{"formula": "U4B3C5", "sg": "Pmm2", "case": "+1.2% uniaxial strain along [100]", "xc": "PET-MAD-S 1.6 (machine-learned potential)", "energy relative to the unstrained structure [meV/atom]": 1.167, "uniaxial normal stress (compression negative) [GPa]": 2.730}
{"formula": "orthorhombic Ni₄Pd₅", "sg": "Immm, orthorhombic", "case": "ε_[100] = +2%, uniaxial", "xc": "SevenNet-0 (machine-learned potential)", "energy relative to the unstrained structure [meV/atom]": 0.911, "uniaxial normal stress (compression negative) [GPa]": 0.741}
{"formula": "BaCuZn2", "sg": "Cmcm", "case": "+3% biaxial strain in the (100) plane", "xc": "DFT-PBEsol", "energy relative to the unstrained structure [meV/atom]": 7.092, "mean biaxial stress (tension positive) [GPa]": 1.619}
{"formula": "Li2HPS4", "sg": "P1", "case": "-2% uniaxial strain along [100]", "xc": "DFT-r2SCAN", "energy relative to the unstrained structure [meV/atom]": 0.651, "uniaxial normal stress (compression negative) [GPa]": -0.474}
{"formula": "tetragonal As₂GaNi₇", "sg": "I4/mmm, tetragonal", "case": "ε_biax = +2% in the (001) plane", "xc": "MACE-MPA-0 (machine-learned potential)", "energy relative to the unstrained structure [meV/atom]": 2.523, "mean biaxial stress (tension positive) [GPa]": 1.502}
{"formula": "tetragonal GaIn₄N₅", "sg": "I-4, tetragonal", "case": "ε_biax = +1.2% in the (001) plane", "xc": "DFT-r2SCAN", "energy relative to the unstrained structure [meV/atom]": 2.038, "mean biaxial stress (tension positive) [GPa]": 1.831}
{"formula": "trigonal Al₂Ga₂NP₃", "sg": "P3m1, trigonal", "case": "[0001] axis strained by +3%, remaining dimensions unchanged", "xc": "DFT-PBEsol", "energy relative to the unstrained structure [meV/atom]": 9.839, "uniaxial normal stress (compression negative) [GPa]": 5.893}
{"formula": "trigonal GaIn₇Se₅Te₃", "sg": "P3m1, trigonal", "case": "(0001) in-plane biaxial strain of +3%, no out-of-plane cell relaxation", "xc": "r²SCAN+D3(BJ)", "energy relative to the unstrained structure [meV/atom]": 13.71, "mean biaxial stress (tension positive) [GPa]": 2.240}
{"formula": "TlSe-type InGaSe2", "sg": "I4/mcm", "case": "+3.6% biaxial strain in the (001) plane", "xc": "PET-OMat-S (machine-learned potential)", "energy relative to the unstrained structure [meV/atom]": 8.883, "mean biaxial stress (tension positive) [GPa]": 1.363}
{"formula": "NiAs-type AlAs", "sg": "P63/mmc", "case": "-2% biaxial strain in the (0001) plane", "xc": "DFT-r2SCAN", "remark": "doubtful", "energy relative to the unstrained structure [meV/atom]": 7.133}
{"formula": "Sc4Pt3Zn", "sg": "P4/mmm", "case": "+0.8% biaxial strain in the (001) plane", "xc": "SG4", "remark": "doubtful", "energy relative to the unstrained structure [meV/atom]": 1.445}
{"formula": "monoclinic CGe₂MoWY₂", "sg": "Cm, monoclinic", "case": "ε_[001] = -1.5%, uniaxial", "xc": "PET-OMAD-S (machine-learned potential)", "energy relative to the unstrained structure [meV/atom]": 1.345, "uniaxial normal stress (compression negative) [GPa]": -1.675}
{"formula": "monoclinic RuV₁₀", "sg": "C2/m, monoclinic", "case": "(001) in-plane biaxial strain of +2%, no out-of-plane cell relaxation", "xc": "DFT-r2SCAN", "remark": "doubtful", "energy relative to the unstrained structure [meV/atom]": 13.77}
{"formula": "trigonal MgS₃Te₃Zn₅", "sg": "P3m1, trigonal", "case": "ε_[11-20] = +0.75%, uniaxial", "xc": "PET-OMAD-S+D3(BJ) (machine-learned potential)", "energy relative to the unstrained structure [meV/atom]": 0.265, "uniaxial normal stress (compression negative) [GPa]": 0.491}
{"formula": "cubic AuRh₇", "sg": "Fm-3m, cubic", "case": "ε_[110] = -1.2%, uniaxial", "xc": "SevenNet-0 (machine-learned potential)", "energy relative to the unstrained structure [meV/atom]": 1.254, "uniaxial normal stress (compression negative) [GPa]": -2.346}
{"formula": "PbSnO3", "sg": "I4/mcm", "case": "-1.5% biaxial strain in the (001) plane", "xc": "DFT-PBEsol", "energy relative to the unstrained structure [meV/atom]": 5.076, "mean biaxial stress (tension positive) [GPa]": -3.933}
{"formula": "tetragonal Pd₇Ta", "sg": "I4/mmm, tetragonal", "case": "ε_biax = +1.5% in the (110) plane", "xc": "GFN1-xTB (tight binding)", "energy relative to the unstrained structure [meV/atom]": 5.133, "mean biaxial stress (tension positive) [GPa]": 3.471}
{"formula": "orthorhombic As₂GaIn₃Sb₂", "sg": "Pmm2, orthorhombic", "case": "ε_[010] = -1%, uniaxial", "xc": "PET-OMat-S (machine-learned potential)", "energy relative to the unstrained structure [meV/atom]": 0.592, "uniaxial normal stress (compression negative) [GPa]": -0.610}
{"formula": "scheelite-type INaO₄", "case": "(001) in-plane biaxial strain of +1%, no out-of-plane cell relaxation", "xc": "PET-OMAD-S (machine-learned potential)", "energy relative to the unstrained structure [meV/atom]": 0.600, "mean biaxial stress (tension positive) [GPa]": 0.640}
{"formula": "Cu2ZnSnSSe3", "sg": "P1", "case": "-1% uniaxial strain along [001]", "xc": "DFT-r2SCAN", "energy relative to the unstrained structure [meV/atom]": 0.546, "uniaxial normal stress (compression negative) [GPa]": -0.762}
{"formula": "delafossite CuAlO2", "sg": "R-3m", "case": "-2% uniaxial strain along [0001]", "xc": "PET-MAD-S 1.6 (machine-learned potential)", "energy relative to the unstrained structure [meV/atom]": 7.120, "uniaxial normal stress (compression negative) [GPa]": -11.54}
{"formula": "orthorhombic Al₃Ni₃RuTi", "sg": "Amm2, orthorhombic", "case": "[100] axis strained by +1.6%, remaining dimensions unchanged", "xc": "SevenNet-l3i5 (machine-learned potential)", "energy relative to the unstrained structure [meV/atom]": 2.248, "uniaxial normal stress (compression negative) [GPa]": 3.448}
{"formula": "orthorhombic Ag₃CuLaSi₂", "sg": "Amm2, orthorhombic", "case": "ε_biax = +1.5% in the (001) plane", "xc": "DFT-r2SCAN", "remark": "doubtful", "energy relative to the unstrained structure [meV/atom]": 2.819}
{"formula": "cubic Co₇Rh", "sg": "Fm-3m, cubic", "case": "ε_biax = +4.5% in the (001) plane", "xc": "WC", "energy relative to the unstrained structure [meV/atom]": 30.39, "mean biaxial stress (tension positive) [GPa]": 8.478}
{"formula": "cubic Mo₁₅Ta", "sg": "Pm-3m, cubic", "case": "ε_biax = +1.5% in the (001) plane", "xc": "HSE12", "remark": "doubtful", "energy relative to the unstrained structure [meV/atom]": 12.35}
{"formula": "monoclinic Be₂F₅K", "sg": "C2, monoclinic", "case": "ε_[001] = +0.5%, uniaxial", "xc": "DFT-r2SCAN", "energy relative to the unstrained structure [meV/atom]": -0.064, "uniaxial normal stress (compression negative) [GPa]": 0.108}
{"formula": "orthorhombic GaInO₃", "sg": "Cmc2₁, orthorhombic", "case": "ε_biax = +2% in the (010) plane", "xc": "SevenNet-l3i5+D3(BJ) (machine-learned potential)", "energy relative to the unstrained structure [meV/atom]": 7.361, "mean biaxial stress (tension positive) [GPa]": 4.581}
{"formula": "tetragonal FeSi₅", "sg": "I4/mcm, tetragonal", "case": "(001) in-plane biaxial strain of -3%, no out-of-plane cell relaxation", "xc": "CHGNet 0.3.0 (machine-learned potential)", "energy relative to the unstrained structure [meV/atom]": 19.38, "mean biaxial stress (tension positive) [GPa]": -8.638}
{"formula": "ZrSnS2Se2", "case": "sheet, +0.5% biaxial strain in its plane", "xc": "SevenNet-0 (machine-learned potential)", "energy relative to the unstrained structure [meV/atom]": 0.350, "average in-plane stress (tensile positive) [N/m]": 0.271}
{"formula": "Na4TeO5", "sg": "I4", "case": "-0.5% biaxial strain in the (110) plane", "xc": "DFT-PBEsol", "energy relative to the unstrained structure [meV/atom]": 0.208, "mean biaxial stress (tension positive) [GPa]": -0.522}
{"formula": "hexagonal Au₂Lu", "sg": "P6/mmm, hexagonal", "case": "ε_[0001] = +3.6%, uniaxial", "xc": "DFT-PBEsol", "remark": "doubtful", "energy relative to the unstrained structure [meV/atom]": 9.063}
{"formula": "monoclinic CdHg₄MgS₆", "sg": "Cm, monoclinic", "case": "ε_[100] = -0.8%, uniaxial", "xc": "PET-OMat-S (machine-learned potential)", "energy relative to the unstrained structure [meV/atom]": 0.239, "uniaxial normal stress (compression negative) [GPa]": -0.363}